Simulation summary

GGA-PBEsol predicts that the band of the antisymmetric C-H stretch of CH3 bonded to C (4 modes per cell) at the reacting site after the step O-HfCl3* + iPrOH → O-HfCl2(OiPr)* + HCl (earlier: HfCl4 binds at O-H and loses Cl as HCl) on hydroxylated α-cristobalite SiO2(101) (single silanols, 4.9 OH/nm²) (simulation cell of 1.6 nm²) (remark: such values missed their lab check in r2SCAN+rVV10; another conformer than in r2SCAN+rVV10; the product may have lower forms) has a harmonic wavenumber (intensity-weighted mean) of 3041 cm-1.